Q: What does DFT-HSE06 give for a C interstitial in beta-trisilicon tetranitride (total magnetization (μB): 1 for q = +3, 0 for q = +2, metastable minimum for q = +2) (remark: such values missed their lab check)?
A: The luminescence band width at 0 K for capture of an electron by the defect with charge +3 is 0.75 eV.

Task: estimate the r2SCAN ΔSCF on r2SCAN+rVV10 geometries result for a Cl atom (bonded to Ta; Cl-Ta 2.26 Å; one of 2 alike) of intact adsorbed TaCl5 on am-Al₂O₃ with a surface F concentration of 7.2 at./nm² (adsorbed at a surface density of 0.90 × 10¹⁴ per cm²) (remark: not checked against measurements; one small patch, and a learned potential made the glass; the surface is metastable, as it has a lower form; a bond of the surface opens).
Answer: Cl 2p3/2 XPS peak shift on the binding-energy scale (zero at Cl bonded to Ta in gas-phase TaCl₅, with its heavy neighbor 2.27 Å away) -0.63 eV, initial-state part of the Cl 2p3/2 shift (relative to Cl bonded to Ta in gaseous TaCl5, 2.27 Å from its heavy neighbour) 0.12 eV and final-state (screening) part of the Cl 2p3/2 shift (relative to Cl bonded to Ta in gaseous TaCl5, 2.27 Å from its heavy neighbour) -0.75 eV

Q: What does r2SCAN+rVV10 give for the reaction Sn(CH3)* + 3 F* → Sn vacancy + SnF3(CH3)(g) at a top Sn atom (originally bonded to 5 O and 1 F) on SnO₂(110) (rutile, fluorinated, F coverage 9.3 nm⁻²) (1.29 nm² slab cell) (remark: not checked against measurements; a state may be metastable; sensitive to the slab's thickness)?
A: The ΔE_des of the etch product is 5.71 eV.

Task: estimate the DFT-r2SCAN result for antipolar orthorhombic (Pbca) ZrO2 with Ca on 3.12% of the cation sites and compensating vacancies on 1.56% of the O sites (clamped to the polar phase's (001) plane at +3% biaxial strain, in its own lowest orientation, one quasi-random Zr31CaO63 cell) (remark: not checked against measurements).
Answer: shortest pseudocubic lattice parameter 4.936 Å, middle pseudocubic lattice parameter 5.228 Å and max(apc, bpc, cpc) 5.447 Å

Task: estimate the r2SCAN+rVV10 result for the reaction Si-N + CH3OH → Si-OCH3 + H-N of one molecule with one Si-N bond in a-SiN:H with 20 at.% H (Si₄₄N₆₂H₂₆ model) (at one 1.79 Å bond picked for a low transition state, with the attacked Si bonded to 1 H and 3 N, and the leaving N to 1 H and 2 Si at angles of 119° and 126° to the bond) (remark: the glass is a bond-switching model; includes a lasting rearrangement of the glass).
Answer: zero-point contribution to the precursor-state energy (referenced to the gas-phase molecule and pristine glass) 0.12 eV, transition-state ΔZPE with respect to the free molecule and the bare glass 0.02 eV and zero-point contribution to the energy of reaction (referenced to the isolated molecule and pristine glass) 0.11 eV

Q: What does PBEsol on r2SCAN geometries give for Ru on Si's site in Ti5Si3 in P63/mcm (remark: not checked against measurements)?
A: The dissolution energy of Ru with elemental bulk Ru and Si as reference states is 1.97 eV.

Q: What does B2GP-PLYP-D3(BJ)//ωB97X-D3(BJ) give for gaseous ReO(NH2) (name: amidooxorhenium)?
A: The ΔEel(triplet → quintet) is 0.53 eV.

Task: estimate the DFT-r2SCAN result for CoSi₂ (cobalt disilicide) in Fm-3m (CaF2-type, tensile loading along [111] at a fixed hydrostatic tensile stress of 2 GPa, remaining stresses relaxed, σ and ε referenced to the hydrostatic state) (remark: the structure may change to another form before the highest stress).
Answer: transverse strain ε_[1-10] under an applied tensile strain of 9.4% -2.8 %, transverse strain ε_[1-10] under an applied tensile strain of 10% -3.0 %, transverse strain ε_[1-10] under an applied tensile strain of 12.5% -3.5 %, transverse strain ε_[1-10] under an applied tensile strain of 15% -3.9 %, transverse strain ε_[1-10] under an applied tensile strain of 17.5% -4.2 % and transverse strain ε_[1-10] under an applied tensile strain of 20% -4.5 %

Task: estimate the transition-state theory on ωB97M-V//r2SCAN+rVV10 result for the reaction O-H* + Zr(NMe2)4 → O-Zr(NMe2)3* + HNMe2 (with further changes of bonds; Zr(NMe2)4 = tetrakis(dimethylamido)zirconium) on amorphous SiO₂ surface with an OH density of 4.1 nm⁻² (at a gas pressure of 10 Pa, in a 1.45 nm² simulation cell) (remark: r2SCAN+rVV10 missed its lab check on sticking probabilities; an upper limit; no saddle was found; one patch of a glass that a learned potential made; the slab has a lower form).
Answer: log10 γ (γ = reaction probability per collision) at 250 °C 0.0

Q: What does DFT-PBEsol give for anatase TiO2 with 2 Gd for Ti and 1 O vacancy in 8 formula units (lowest arrangement found, stress-free, space group P1, the ideal anatase cell's axes a ≤ b) (remark: the same calculation in PBEsol on the r2SCAN+rVV10 structure missed its lab check; the anatase cell is probably only metastable; the anatase cell is partly reconstructed)?
A: The high-frequency dielectric constant along a is 5.59, the ion-clamped dielectric constant along b is 5.21 and the high-frequency dielectric constant along c is 5.43.

Task: estimate the ωB97M-V/SMD//B3LYP-D4 result for the aqueous cleavage of the Si-N bond of Si(OSi(OH)3)(OH)2-NHSiH3 (a cluster model of nitride with silica on it) by acid hydrolysis with H3O⁺ (3 further explicit waters, etchant at 1 mol/L, associative path) (remark: this method missed its lab check; in ωB97M-V/SMD it lies below a neighboring minimum, so is no barrier from that side).
Answer: relative Gibbs energy of TS2 (hydrogen transfer, 25 °C, separated reactants as zero) 28.4 kJ mol⁻¹

Task: estimate the PBEsol on r2SCAN+rVV10 geometries result for a free-standing (111) film of 3 cation layers cut from polar orthorhombic (Pca21) Hf0.5Zr0.5O2 (polar axis c, Hf and Zr in alternate planes, in-plane lattice relaxed, with areas as cut, bare) (remark: not checked against measurements; includes the effect of the field from its faces' net charge).
Answer: surface excess energy per unit area relative to the parent crystal, averaged over both sides 1.213 J/m^2 and energy with respect to the bulk monoclinic (P21/c) phase 628.1 meV per cation

Q: What does DFT-r2SCAN give for Rh grain-boundary self-diffusion along the Σ9(221)[1-10] symmetric tilt boundary of fcc Rh (remark: this method missed its lab check)?
A: The v_Rh migration energy, [1-10] direction is 0.76 eV, the v_Rh migration energy, [11-4] direction is 0.76 eV, the energy barrier for migration of rhodium self-interstitials parallel to [1-10] is 0.93 eV and the energy barrier for migration of rhodium self-interstitials parallel to [11-4] is 1.16 eV.

Task: estimate the LC-ωPBE-D3(BJ)/SMD//B3LYP-D4 result for the aqueous Si(OH)₂F-OSiH₃ + H₃PO₄ + H₃O⁺ reaction (Si–O cleavage, SiO₂ cluster model) (1 M pre-complexed etchant, +3 explicit H2O, associative route) (remark: this method missed its lab check; the change with temperature is unreliable).
Answer: log10 of the per-bond transition state theory rate in s⁻¹ at 80 °C with 1 M preformed etchant complex 2.2 and log10 of the per-bond transition state theory rate in s⁻¹ at 160 °C with 1 M preformed etchant complex 2.2

Task: estimate the HSE06 on r2SCAN geometries result for an O atom (bonded to 1 Ga and 2 Zn; 3.45 Å from the defect) at an O vacancy holding two H (charge +2; as one H on metal and a hydroxyl; the missing O was bonded to 2 Ga and 2 Zn; nearest metals Ga at 1.8 Å, Zn at 2.2 Å, Ga at 2.3 Å, Zn at 2.5 Å and Ga at 3.2 Å) in amorphous ternary oxide containing gallium and zinc in a mole ratio of 5 to 1 (remark: such values missed their lab check; a learned potential made the glass).
Answer: NQCC C_Q for ¹⁷O 4.74 MHz

Task: estimate the rev-vdW-DF2 result for the reaction MoH2(EtCp)2* → MoH(EtCp)2* + H* on Mo(110) (remark: this method missed its lab check; it probably has a faster way to split).
Answer: Ea from the adsorbed reactant 0.16 eV and transition-state energy referenced to the vapour-phase reactant -4.62 eV

Q: What does DFT-r2SCAN give for one F atom replacing one O atom in amorphous In-Ga oxide (In:Ga atomic ratio 3:1) (charge +1, as a fluoride ion, with F bonded to In at 2.26 Å, In at 2.30 Å, In at 2.30 Å, In at 2.43 Å) (remark: a learned potential made the glass)?
A: The highest local vibrational mode frequency of the defect (harmonic, frozen host) is 346 cm⁻¹ and the Bader effective charge of that F is -0.81 e.

Task: estimate the r2SCAN-D4//ωB97X-D3(BJ) result for the Cl⁻ + NbCl₃⁺ ion-pair channel of gas-phase NbCl₄ under electron impact (remark: not checked against measurements).
Answer: thermodynamic energy threshold E_thr at 0 K 8.54 eV

Task: estimate the r2SCAN+rVV10 result for the reaction Ru(dmbd)(CO)2* + H2 → Ru(dmbd)(CO)(H2)* + CO on OH-terminated amorphous HfO₂ (6.7 groups/nm²) bearing Ru(dmbd)(CO)₂* formed from Ru(dmbd)(CO)₃ by CO elimination (in-plane cell area 1.19 nm²) (remark: not checked against measurements; a higher saddle may lie on the way; one patch of a glass that a learned potential made; the ligand could probably leave far faster unaided; the precursor's own reaction is doubtful; the saddle covers only part of the step).
Answer: transition-state energy relative to the adsorbed state 1.49 eV and TS energy relative to separated reactants 1.41 eV

Task: estimate the r2SCAN+rVV10//rev-vdW-DF2 result for SiH₃N(CH₃)₂* dissociation to SiH₂N(CH₃)₂* and H* on C54-phase TiSi₂(131) with mixed Si/Ti termination (indexed with a < b < c) (remark: the same calculation in rev-vdW-DF2 missed its lab check).
Answer: Ea from the adsorbed reactant 0.01 eV and transition-state energy referenced to the vapour-phase reactant -1.94 eV

Task: estimate the LDA on r2SCAN geometries result for the (111) coherent twin boundary in InP (indium monophosphide) in F-43m (rotation twin, with 10×10²⁰ mobile holes per cubic centimetre) (remark: not checked against measurements).
Answer: planar fault energy 11.1 mJ/m²

Q: What does harmonic transition-state theory on r2SCAN+rVV10//rev-vdW-DF2 give for the reaction HCl* + O* → OH* + Cl* on Si-terminated hexagonal MoSi2(10-11) (remark: the same calculation in rev-vdW-DF2 missed its lab check on barriers)?
A: The log10 of the forward rate constant in s⁻¹ at 200 °C, per site at unit coverages is 7.9, the log10 of the forward rate constant in s⁻¹ at 300 °C, per site at unit coverages is 8.5, the log10 of the forward rate constant in s⁻¹ at 400 °C, per site at unit coverages is 8.9 and the lg(k_rev/s⁻¹) at 300 °C, site-normalised, unit coverages is -1.6.

Q: What does ωB97M(2)//PBE0-D3(BJ) give for the gas-phase reaction Al(CH3CH(CH2)CH3)2Cp → AlH(CH3CH(CH2)CH3)Cp + CH3C(CH2)CH3 (remark: the same calculation in ωB97M-V missed its lab check on main-group barriers)?
A: The activation enthalpy of an individual reaction step at 298 K is 138.7 kJ mol⁻¹.

Q: What does r2SCAN+rVV10//rev-vdW-DF2 give for SiBr₂N(CH₃)₂* on Si-terminated NbSi₂(10-12) (remark: the same calculation in rev-vdW-DF2 missed its lab check; some starts fell apart, so it may be short-lived)?
A: The E_form relative to CH₄, NH₃, SiH₄, HBr and H₂ gases is -1.76 eV.